Si(001)-(2×1) with all other surface sites capped by H, reaction SbH3(g) → SbH2* + H* (dissociative adsorption; SbH2 goes to the Ge atom and H to the Si atom) at the two atoms of one dimer (bare Si and bare Ge), 2.36 nm² surface cell by RPBE//r²SCAN+rVV10 (remark: not checked against measurements) => adsorption energy of the reactant before it reacts (negative values mean binding) -0.31 eV, E_rxn (product vs. separated reactants) -1.82 eV
amorphous SiO2 surface bearing 4.1 OH per square nanometer, etch step (*O)Si(OH)3 + H2O(g) → *OH + Si(OH)4(g) (H2O breaking the last Si-O back bond; once the site has reacted with 2 H2O), reacting Si initially has O nearest neighbors at 1.62, 1.63, 1.63 and 1.63 Å and loses its bond to the one at 1.63 Å, 1.45 nm² cell by HSE06-D3(BJ)//r²SCAN+rVV10 with a ωB97M-V cluster correction (remark: not checked against measurements; one patch of a glass that a learned potential made; one site of one small amorphous model; the surface is metastable, as it has a lower form) => ΔE_ads prior to reaction (< 0 when bound) -0.64 eV, ΔE (separated reactants → separated products) 0.80 eV, final-state energy relative to the separated reactants (products still adsorbed) 0.03 eV, energy required to desorb the volatile reaction product 0.77 eV
Si(001)-(2×1) with all other surface sites capped by H, reaction GeCl4(g) → GeCl3* + Cl* (dissociative adsorption) at the two atoms of one dimer (bare Si and bare Si), 2.36 nm² surface cell by r²SCAN+rVV10 (remark: not checked against measurements) => adsorption energy of the reactant before it reacts (negative values mean binding) -0.40 eV, E_rxn (product vs. separated reactants) -3.30 eV
clean a-HfO2, etch step *HfF3 + HF(g) → *HfF3-F + H (on 1 O) (HF splitting its H-F bond; once the site has reacted with 3 HF), 1.19 nm² surface cell by RPBE//r²SCAN+rVV10 (remark: not checked against measurements; one patch of a glass that a learned potential made) => ΔE_ads before reaction (negative if bound) -0.29 eV